DFT results

r²SCAN predicts that MoCrC in P2_1/c (no spin) has a density ρ of 7.99 g/cm³, a cohesive energy of 5.57 eV atom⁻¹ and a DOS at EF of 0.723 per eV per atom.
r²SCAN gives interstitial Cl in Hf4Co2Cd5 in P2/m (remark: with the framework broken) a binding energy for single-Cl insertion of 0.43 eV.
r²SCAN predicts that Heusler compound Ru2CrSi has a density ρ of 9.23 g/cm³, a decomposition energy (negative if stable) of -189 meV/atom and a cohesive energy of 5.71 eV atom⁻¹.
r²SCAN gives TaWRe2 in Fm-3m a magnetic moment per atom of 0.00 μ_B/atom.
r²SCAN0 gives Sr7AgZr8(BO3)16 in P-1 (remark: the magnetic order is undecided) a magnetic moment per atom of 0.01 μ_B/atom.
r²SCAN gives Mo3Mn3B8 in Pmm2 a maximum magnetic moment on an individual atom of 3.00 μB, a saturation magnetisation μ_0M_s of 0.00 T, a magnitude of the spin polarization at the Fermi level of 0.00 % and an energetic preference for ferromagnetism over the lowest-lying alternative ordering of -12 meV per magnetic atom.
r²SCAN+rVV10 predicts that Ag2CdIn2Sn in R3m has a calculated band gap of 0.00 eV.
r²SCAN0 predicts that Ba16MnZr7O32 in P4/mmm has a formation energy per atom of -3.31 eV atom⁻¹.
r²SCAN+rVV10 gives Tl2Hg5Te8 in I-4m2 a shear modulus of 12 GPa and a tensile modulus of 32 GPa.
r²SCAN gives Sc3Hf2N4 in C2/m a magnetic moment per atom of 0.00 μ_B/atom.
r²SCAN gives the (102) face of CuHg2GaSe4 in I-42m a γ_surf of 0.30 J/m².
r²SCAN+rVV10 gives the (20-25) face of MgZrO3 (magnesium zirconate) in R-3 a γ_surf of 1.50 J/m².
r²SCAN gives Ba12La8ZrTi7Nb8O60 in P3m1 a density ρ of 6.25 g/cm³, a decomposition energy (negative if stable) of 31 meV/atom and a cohesive energy of 6.68 eV atom⁻¹.
r²SCAN gives Sc2Ge3O9 in P6_3/mcm an atomic volume of 13.0 A^3/atom.
r²SCAN gives the (110) face of Sc2Ir5GaB2 in P4/mbm an electron work function of 4.20 eV.
r²SCAN+rVV10 predicts that AuCu3-type ScIn3 has a density ρ of 7.26 g/cm³, a cohesive energy of 3.45 eV atom⁻¹ and a DOS at EF of 0.51 per eV per atom.
r²SCAN predicts that an interstitial boron atom in Co8Ga in I4/mmm has a binding energy for single-B insertion of -1.09 eV, a relaxation volume Ω_rel of an interstitial boron atom of 6.9 Å^3 and a Δμ_tot of the cell upon incorporation of a single B atom of -1.35 μB.
r²SCAN predicts that the (20-1) face of V5C2 in C2/c has a γ_surf of 3.00 J/m².
r²SCAN+rVV10 predicts that YScSe2 in R-3m has a shear modulus of 40 GPa and a tensile modulus of 104 GPa.
r²SCAN gives PrTcAl in Imma a density ρ of 7.33 g/cm³, a decomposition energy (negative if stable) of 81 meV/atom and a DOS at EF of 0.61 per eV per atom.
the study of doping limits (r²SCAN+rVV10, against HSE06's band edges) gives ZnInON in Pca2_1 an n-type doping limit below the CBM of -1.03 eV and an E_pin(p-type) − E_VBM of 1.36 eV.
r²SCAN gives Ba4Ag3In in Pmm2 a compression modulus of 23 GPa.
r²SCAN gives Y2Sc2Ga2O in I4/mmm a density ρ of 4.95 g/cm³, a decomposition energy (negative if stable) of -59 meV/atom, a cohesive energy of 5.01 eV atom⁻¹ and a DOS at EF of 0.21 per eV per atom.
TASK predicts that Ag2Se (silver selenide) in Pnma has a calculated offset of the lowest direct gap above the band gap from the TASK meta-GGA of 0.06 eV.
r²SCAN+rVV10 gives the (10-10) face of Er3CuSiS7 in P6_3 (remark: 4f levels left out) an electron affinity (semilocal DFT) of 3.78 eV and a VBM depth below vacuum (semi-local functional) of 5.91 eV.
r²SCAN gives interstitial O in CdZn4Te4S in Imm2 a binding energy for single-O insertion of 0.48 eV, a relaxation volume Ω_rel of an interstitial oxygen atom of 11.3 Å^3 and a Δμ_tot of the cell upon incorporation of a single O atom of 0.00 μB.
r²SCAN gives the (101) surface of K2LiTa6O12(PO4)3 in P1 a γ_surf of 0.90 J/m².
r²SCANh predicts that Mg8HgCd3Zn4S16 in I-4m2 has a formation energy per atom of -1.26 eV atom⁻¹.
G0W0@r²SCAN (with r²SCAN's spin-orbit coupling added) gives matlockite-type strontium fluorochloride in P4/nmm a calculated G0W0+SOC direct band gap of 9.20 eV and a calculated Eg,dir − Eg (G0W0+SOC) of 0.00 eV.
the study of adsorption in BEEF-vdW (on RPBE's structures) predicts that the (201) face of Mo2CrB2 in P4/mbm has a standard deviation of the hydrogen adsorption energy over the BEEF-vdW ensemble of 0.06 eV, a standard deviation σ_BEEF of the binding energy of adsorbed CO of 0.12 eV and a standard deviation of E_ads(H) − E_ads(CO) over the BEEF-vdW ensemble of 0.08 eV.
r²SCAN+rVV10 gives BaAl2Te2Se2 in Cccm a magnetic moment per atom of 0.00 μ_B/atom.
r²SCAN predicts that Er2GeS in I4_1/amd has a shear modulus of 59 GPa and a tensile modulus of 143 GPa.